DFT results

- film of Co (0001) on Al2SiO5 (101): r2SCAN+rVV10 with HSE06 band edges n-type SBH 3.05 eV
- Ba/AlSb (001) metal-semiconductor junction: r2SCAN with HSE06 band edges (remark: this method failed a lab check: a barrier's change between two contacts on one III–V crystal; this method failed a lab check: a barrier's change between two nitrides or other such compounds on Si or Ge) n-type SBH 0.55 eV, p-type SBH 1.02 eV
- TaPd2/H-terminated diamond (110) metal-semiconductor junction: r2SCAN with HSE06 band edges (remark: this method failed its lab check) n-type SBH 4.84 eV, p-type SBH 0.46 eV
- HfW2 (110) on Y2O3 (110): r2SCAN+rVV10 with HSE06 band edges (remark: this method failed a lab check: a barrier's change between two metals on one substrate) n-type SBH 1.40 eV, p-type SBH 4.28 eV
- Ti0.6Y0.4O1.8/SiGe gate stack: r2SCAN with hybrid band edges (remark: a learned potential made the glass; this method failed its lab check) conduction band discontinuity ΔEc (positive if higher in the insulator) 1.137 eV, valence band discontinuity ΔEv (positive if higher in the semiconductor) 3.067 eV
- PrPt2 (111) on Al2TiO5 (010): r2SCAN+rVV10 with HSE06 band edges (remark: this method failed a lab check: a barrier's change between two metals on one substrate; 4f levels left out) n-type SBH 0.50 eV, p-type SBH 4.23 eV
- HfSi2/Si (100) metal-semiconductor junction, with interfacial Zn: r2SCAN with HSE06 band edges (remark: this method failed its lab check) n-type SBH 0.48 eV, p-type SBH 0.64 eV
- ScRu/GaAs (100) metal-semiconductor junction: r2SCAN with HSE06 band edges (remark: this method failed its lab check) n-type SBH 0.28 eV, p-type SBH 0.95 eV
- VCoSi/GaN (10-10) metal-semiconductor junction: r2SCAN with HSE06 band edges (remark: this method failed its lab check) n-type SBH 0.81 eV, p-type SBH 2.35 eV
- Co2MnAl (100) on SrS (100): r2SCAN+rVV10 with HSE06 band edges (remark: this method failed a lab check: a barrier's change between two metals on one substrate) n-type SBH 0.71 eV, p-type SBH 2.71 eV
- AuGa2/AlGaN2 (0001) metal-semiconductor junction: r2SCAN with HSE06 band edges (remark: this method failed its lab check) n-type SBH 1.66 eV, p-type SBH 2.53 eV
- ZrSi2/Si (100) metal-semiconductor junction, with interfacial Pt: r2SCAN with HSE06 band edges (remark: this method failed its lab check) n-type SBH 0.30 eV, p-type SBH 0.82 eV
- Ir2Si on c-BN(001): r2SCAN with HSE06 band edges (remark: this method failed its lab check) n-type SBH 3.29 eV, p-type SBH 2.49 eV
- film of Ir (111) on anatase-structured TiO2 (001): r2SCAN+rVV10 with HSE06 band edges n-type SBH 0.70 eV
- Ta/BP (001) metal-semiconductor junction: r2SCAN with HSE06 band edges (remark: this method failed a lab check: a barrier's change between two contacts on one III–V crystal; this method failed a lab check: a barrier's change between two nitrides or other such compounds on Si or Ge) n-type SBH 0.47 eV, p-type SBH 1.48 eV
- Pt3Si on β-Ga2O3(100): r2SCAN with HSE06 band edges (remark: this method failed its lab check) n-type SBH 0.81 eV, p-type SBH 3.38 eV
- Pm-3n Mo3Si(100) on I4/mmm Ba2ZrS4(001): r2SCAN+rVV10 with HSE06 band edges (remark: this method failed a lab check: a barrier's change between two metals on one substrate) n-type SBH -1.23 eV, p-type SBH 2.59 eV
- AuPb2/AlGaSb2 (110) metal-semiconductor junction: r2SCAN with HSE06 band edges (remark: this method failed its lab check) n-type SBH 0.57 eV, p-type SBH 0.28 eV
- NiMnSb (110) on Cu3NbSe4 (110): r2SCAN+rVV10 with HSE06 band edges (remark: this method failed a lab check: a barrier's change between two metals on one substrate) n-type SBH 1.34 eV, p-type SBH 0.81 eV
- film of CuPd (110) on MgO (001): r2SCAN+rVV10 with HSE06 band edges n-type SBH 3.74 eV
- LaGe/InAlAs2 (110) metal-semiconductor junction: r2SCAN with HSE06 band edges (remark: this method failed its lab check) n-type SBH 0.33 eV, p-type SBH 1.03 eV
- NiGe (001) on cubic CdS (110): r2SCAN+rVV10 with HSE06 band edges (remark: this method failed a lab check: a barrier's change between two metals on one substrate) n-type SBH 0.37 eV, p-type SBH 1.74 eV
- RuO2 (100) on cubic CdSe (110): r2SCAN+rVV10 with HSE06 band edges (remark: this method failed a lab check: a barrier's change between two metals on one substrate) n-type SBH 0.42 eV, p-type SBH 0.97 eV
- Al in place of Si at the interface of WSi2(110) on Si(001), 1.12×10¹⁴ per cm²: r2SCAN meta-GGA (remark: an idealized interface; this method failed its lab check) barrier height for electrons (ΦB,n) 0.55 eV, φB,p 0.23 eV